Li4Sc5Po6Te4 in P-3m1, (0001) surface by r2SCAN+rVV10 → surface energy 0.2 J/m²
YAg2 in No. 139 by DFT (r2SCAN) → magnetic moment 0.0 μB per atom
Mg2GeO4 in Fd-3m by DFT (r2SCAN) → calculated band gap 4.1 eV; vs expt.: Mg2GeO4 (spinel, Fd-3m): optical gap = 5.1 eV (film, spectroscopic ellipsometry)
Cs2Li3YO4 in No. 72 by DFT (PBE) → calculated band gap 3.5 eV
Hf2Mo3C4 in No. 12 by DFT (PBEsol) → magnetic moment 0.0 μB per atom
BaZr2TeSe3 in No. 139 by r2SCAN+rVV10 → magnetic moment 0.0 μB per atom
Be2SiO4 in I-42d by DFT (r2SCAN) → density 3.22 g/cm³, energy above competing phases 75 meV/atom, cohesive energy 6.31 eV/atom; vs expt.: Be2SiO4 (phenakite, R-3): density = 2.98 g/cm³ (measured specific gravity)
Cs2ZrF6 in P-3m1 by hybrid DFT (HSE06) → calculated least direct gap 9.22 eV
Hg2InTaO6 in No. 148 by DFT (r2SCAN) → formation energy -1.7 eV per atom
LiSb2Te4 in No. 160 by DFT (r2SCAN) → volume 30 Å³ per atom
Ba3Ca2LaSi3 in No. 129 by DFT (PBE) → volume 34 Å³ per atom
TiNbPt8 in No. 38 by DFT (r2SCAN) → magnetic moment 0.0 μB per atom
Ru2BeSi in No. 225 by DFT (r2SCAN) → magnetic moment 0.0 μB per atom
BaCaPb in Pnma by DFT (r2SCAN) → volume 39 Å³ per atom
Cd3GeSe5 in No. 20 by r2SCAN+rVV10 → density 5.33 g/cm³, energy above competing phases 14 meV/atom, cohesive energy 2.97 eV/atom
CuThNSe in R-3m by hybrid DFT (HSE06) → calculated band gap 1.8 eV
crystal of GaAs grown at anion share 0.55 and a temperature of 850 °C, with zinc doping of 10^19.15 per cm³ by our DFT code (r2SCAN) → log10 of the holes per cm³ 19.15, acceptor level 0.0222 eV, supersaturation -0.774 eV
KTi2As2H in No. 123 by r2SCAN+rVV10 → calculated band gap 0.0 eV
α-MgCl2(0001) surface by r2SCAN+rVV10 → semilocal ionisation energy 8.33 eV, semilocal electron affinity 1.98 eV
crystal of SnO grown at anion share 1 and a temperature of 300 °C, with thallium doping of 10^17 per cm³ by VASP (PBEsol with hybrid band edges) → log10 of the holes per cm³ 17.00, acceptor level 0.0606 eV, supersaturation -0.184 eV
Ag3Pd overlayer on Ag(111) (400 °C, 100 Pa) by VASP (RPBE) → lowest exchange energy with the second layer -0.25 eV, barrier of O + H 0.84 eV, log10 of the cleaning time in seconds 0.88
crystal of BP grown at anion share 0.45 and a temperature of 1100 °C, with beryllium doping of 10^20.35 per cm³ by VASP (PBEsol with hybrid band edges) → log10 of the holes per cm³ 19.98, acceptor level 0.0792 eV, log10 of the solubility per cm³ 18.96, supersaturation 0.621 eV
Ba2MgGe2 in Cmcm by DFT (r2SCAN) → density 4.80 g/cm³, energy above competing phases 17 meV/atom, cohesive energy 3.36 eV/atom, states at Fermi level 0.13 per eV per atom
VZn3 in No. 221 by DFT (PBE) → formation energy -0.1 eV per atom
crystal of GaAs grown at anion share 0.6 and a temperature of 500 °C, with beryllium doping of 10^19 per cm³ by VASP (PBEsol with hybrid band edges) → log10 of the holes per cm³ 19.00, acceptor level 0.0202 eV, supersaturation -0.145 eV
CaWO4 in No. 88 by DFT (r2SCAN) → formation energy -2.9 eV per atom; vs expt.: formation enthalpy = -1645.2 kJ/mol, or -2.8418 eV/atom (single crystal, 298 K)
Li2SiTe3 in No. 36 by hybrid DFT (HSE06) → calculated band gap 2.0 eV
cubic CsFeO2 by r2SCAN+U → formation energy -1.8 eV per atom
Si: silicon with 1 C, 1 O and 2 Si added, structure e57003 by our DFT code (PBEsol) → energy from the start -0.69 eV
CsCaHfF7 in Imma by DFT (r2SCAN) → volume 17 Å³ per atom
Ca2PdF6 in No. 64 by r2SCAN+rVV10 → volume 13 Å³ per atom
Na16W5Mo3O32 in No. 16 by DFT (r2SCAN) → volume 15 Å³ per atom